Simulation summary

1. Sn2Au2CuAg (C2/m), In atom occupying an Ag lattice site (In(Ag)), site fraction 1/6: PBEsol DOS within ~0.4 eV of E_F 0.321 states/eV per atom
2. Ti2Hf3Se9Te (P3m1), neutral interstitial H (H(i)), simulation box of 45 atoms: r2SCAN DOS within ~0.4 eV of E_F 0.260 states/eV per atom
3. Ta4FeCo (I422), neutral H interstitial, 24-atom cell: HSE06 DOS within ~0.4 eV of E_F 0.645 states/eV per atom
4. Hf3Rh2PdGaAl2 (Cm), Co substituting for Rh, 1 in 6: PBEsol DOS within ~0.4 eV of E_F 0.478 states/eV per atom